Within r2SCAN+U, Tl₂Cu₃(SeO₃)₄ [#2] is found to have an energy above hull (E_hull) of 1 meV/atom, a calculated density of 5.66 g/cc and a ΔHf (incl. SOC) of -0.892 eV/atom.
Within r2SCAN, Ba₃Ga₂SnGe [#44] is found to have an optical absorption per unit volume of a small spherical particle in water between 400 and 700 nm of 13 μm²/μm³ and an optical absorption per unit volume of a small spherical particle in water between 700 and 1350 nm of 4.6 μm²/μm³.
TbRuB₂ [#62] was studied in r2SCAN, where its ρλ along the worst axis equals 22.6 ×10⁻¹⁶ Ω m².
La3Mg2 [I4/mmm] was studied in r2SCAN, where its shortest La–Mg bond length equals 3.43 Å.
CaGe₂As₂ [#105] was studied in r2SCAN, where its Ge 4s PDOS per atom integrated over occupied states equals 1.3, its EF-referenced center of mass of the occupied Ge 4s partial DOS equals -9.82 eV, its Ge 4p PDOS per atom integrated over occupied states equals 2.6, its As 4s PDOS per atom integrated over occupied states equals 1.7, its EF-referenced center of mass of the occupied As 4s partial DOS equals -11.10 eV and its As 4p PDOS per atom integrated over occupied states equals 4.0.
Within r2SCAN, Sc2In [P-62m] is found to have an optical absorption per unit volume of a small spherical particle in water between 400 and 700 nm of 21 μm²/μm³ and an optical absorption per unit volume of a small spherical particle in water between 700 and 1350 nm of 5.4 μm²/μm³.
Rb₂LiLuF₆ [#225] was studied in r2SCAN, where its mean Bader charge on rubidium atoms equals 0.90 e, its mean Bader charge on lithium atoms equals 0.93 e, its mean Bader charge on lutetium atoms equals 2.31 e and its mean Bader charge on fluorine atoms equals -0.84 e.
Within r2SCAN, CuNb2O6 [Pbcn] is found to have a mean Bader charge on copper atoms of 1.31 e, a mean Bader charge on niobium atoms of 2.84 e and a mean Bader charge on oxygen atoms of -1.17 e.
Pt4Au [R-3m] was studied in r2SCAN, where its Im ε_inter at ħω = 3 eV equals 10 and its Im ε_inter at ħω = 5 eV equals 4.5.
CrVS₄ [#187] was studied in r2SCAN+rVV10, where its chromium electric field gradient (Vzz) equals -5.18 ×10²¹ V/m², its quadrupole asymmetry parameter for chromium equals 0.75, its modulus of the chromium nuclear quadrupole coupling e²Qq/h equals 18.8 MHz, its highest zero-field quadrupole resonance frequency of the Cr nuclei equals 10.2 MHz, its vanadium electric field gradient (Vzz) equals -5.87 ×10²¹ V/m² and its quadrupole asymmetry parameter for vanadium equals 0.02.
AgAuSb₄ [#10] was studied in r2SCAN+rVV10, where its plasma frequency ωp equals 7.44 eV, its Fermi velocity vF (rms) equals 11.8 ×10⁵ m/s, its resistivity–mean free path product (ρλ) equals 11.0 ×10⁻¹⁶ Ω m², its lowest free-carrier plasma energy equals 7.11 eV, its maximum plasma energy ħω_p equals 7.66 eV and its resistivity × MFP along the best axis equals 10.3 ×10⁻¹⁶ Ω m².
Within r2SCAN, AlPu₃S₆ [#36] is found to have an energy offset ΔE to the next same-spin valence band of 0.00 eV.